First-principles data

H⁺ release from aqueous [Hg(HSO₄)(H₂O)₅]⁺ to form dissolved [Hg(SO₄)(H₂O)₅], ligand, in any protonation state: sulfate
functional: ωB97M-V/SMD//B3LYP-D4 with 12 explicit outer waters
remark: this method missed its lab check; the method's mean absolute error on like measurements is 1.6 log units
−log Ka at 25 °C: -0.8
standard molar Gibbs energy of reaction at 25 °C: -4.6 kJ/mol

acid dissociation [Ca(C₄H₄O₆)(H₂O)₅] ⇌ [Ca(C₄H₄O₆)(OH)(H₂O)₄]⁻ + H⁺ in water, ligand, in any protonation state: L-tartrate
functional: LC-ωPBE-D3(BJ)/SMD//B3LYP-D4 with no outer waters and a literature proton hydration energy
remark: the same calculation in ωB97M-V/SMD missed its lab check; the method's mean absolute error on like measurements is 4.1 log units
−log Ka at 25 °C: 17.9

acid dissociation [Hg(NO₃)(H₂O)₅]⁺ ⇌ [Hg(NO₃)(OH)(H₂O)₂] + 2 H₂O + H⁺ in water, ligand, in any protonation state: nitrate
functional: ωB97M-V/SMD//B3LYP-D4 with no outer waters and a literature proton hydration energy
remark: this method missed its lab check; the method's mean absolute error on like measurements is 4.1 log units
−log Ka at 25 °C: -2.0
standard molar Gibbs energy of reaction at 25 °C: -11.7 kJ/mol

aqueous-phase deprotonation reaction [Ce(C₆H₆O₇)(H₂O)₅]²⁺ → [Ce(C₆H₅O₇)(H₂O)₅]⁺ + H⁺, ligand, in any protonation state: citrate
functional: ωB97M-V/SMD//B3LYP-D4 with no outer waters and a literature proton hydration energy
remark: this method missed its lab check; the method's mean absolute error on like measurements is 4.1 log units
−log Ka at 25 °C: -1.7
standard molar Gibbs energy of reaction at 25 °C: -9.5 kJ/mol

acid dissociation [SnCl₂(H₂O)] ⇌ [SnCl₂(OH)]⁻ + H⁺ in water
functional: r²SCAN-D4/SMD//B3LYP-D4 with 12 explicit outer waters
remark: the same calculation in ωB97M-V/SMD missed its lab check; the method's mean absolute error on like measurements is 2.6 log units
−log Ka at 25 °C: 2.1

H⁺ release from aqueous [Y(C₆H₄O₂)(H₂O)₆]⁺ to form dissolved [Y(C₆H₄O₂)(OH)(H₂O)₅], ligand, in any protonation state: catecholate
functional: r²SCAN-D4/SMD//B3LYP-D4 with 12 explicit outer waters
remark: the same calculation in ωB97M-V/SMD missed its lab check; the method's mean absolute error on like measurements is 2.6 log units
−log Ka at 25 °C: 8.6

the aqueous equilibrium [Sn(C2H4NO2)(OH)3(H2O)] ⇌ [Sn(C2H4NO2)(OH)4]⁻ + H⁺, ligand, in any protonation state: glycinate
functional: PBE0-D3(BJ)/SMD//B3LYP-D4 with 12 explicit outer waters
remark: the same calculation in ωB97M-V/SMD missed its lab check; the method's mean absolute error on like measurements is 2.2 log units
−log Ka at 25 °C: 4.0

the aqueous equilibrium [V(NH3)(H2O)5]³⁺ ⇌ [V(NH3)(OH)(H2O)4]²⁺ + H⁺
functional: LC-ωPBE-D3(BJ)/SMD//B3LYP-D4 with no outer waters and a literature proton hydration energy
remark: the same calculation in ωB97M-V/SMD missed its lab check; the method's mean absolute error on like measurements is 4.1 log units
−log Ka at 25 °C: -4.5

aqueous ionization of [Sc(C₂H₆O₇P₂)(H₂O)₅]⁺ to [Sc(C₂H₅O₇P₂)(H₂O)₄] and H⁺ accompanied by H₂O loss, ligand, in any protonation state: 1-hydroxyethane-1,1-diphosphonate
functional: PBE0-D3(BJ)/SMD//B3LYP-D4 with no outer waters and a literature proton hydration energy
remark: the same calculation in ωB97M-V/SMD missed its lab check; the method's mean absolute error on like measurements is 4.1 log units
−log Ka at 25 °C: 1.7

aqueous ionization of [Sn(C₂H₇O₇P₂)(H₂O)₄]⁺ to [Sn(C₂H₆O₇P₂)(H₂O)₃] and H⁺ accompanied by H₂O loss, ligand, in any protonation state: 1-hydroxyethane-1,1-diphosphonate
functional: ωB97M-V/C-PCM//B3LYP-D4 with no outer waters and a literature proton hydration energy
remark: the same calculation in ωB97M-V/SMD missed its lab check
−log Ka at 25 °C: -7.6

the aqueous equilibrium [Sc(C2H5NO2)(OH)(H2O)4]²⁺ ⇌ [Sc(C2H4NO2)(OH)(H2O)4]⁺ + H⁺, ligand, in any protonation state: glycinate
functional: DLPNO-CCSD(T)/CBS//B3LYP-D4 plus ωB97M-V/SMD solvation with no outer waters and a literature proton hydration energy
remark: the same calculation in ωB97M-V/SMD missed its lab check; the method's mean absolute error on like measurements is 4.4 log units
−log Ka at 25 °C: 4.3

the aqueous equilibrium [Sr(C5H7O2)(H2O)6]⁺ ⇌ [Sr(C5H7O2)(OH)(H2O)5] + H⁺, ligand, in any protonation state: acetylacetonate
functional: LC-ωPBE-D3(BJ)/SMD//B3LYP-D4 with no outer waters and a literature proton hydration energy
remark: the same calculation in ωB97M-V/SMD missed its lab check; the method's mean absolute error on like measurements is 4.1 log units
−log Ka at 25 °C: 19.3

acid dissociation [Pb(C₄H₄O₆)(H₂O)₂] ⇌ [Pb(C₄H₃O₆)(H₂O)₂]⁻ + H⁺ in water, ligand, in any protonation state: L-tartrate
functional: r²SCAN-D4/SMD//B3LYP-D4 with 12 explicit outer waters
remark: the same calculation in ωB97M-V/SMD missed its lab check; the method's mean absolute error on like measurements is 2.6 log units
−log Ka at 25 °C: 3.9

aqueous ionization of [Ba(C₂H₄NO₂)(H₂O)₈]⁺ to [Ba(C₂H₄NO₂)(OH)(H₂O)₆] and H⁺ accompanied by H₂O loss, ligand, in any protonation state: glycinate
functional: LC-ωPBE-D3(BJ)/SMD//B3LYP-D4 with no outer waters and a literature proton hydration energy
remark: the same calculation in ωB97M-V/SMD missed its lab check; the method's mean absolute error on like measurements is 4.1 log units
−log Ka at 25 °C: 18.7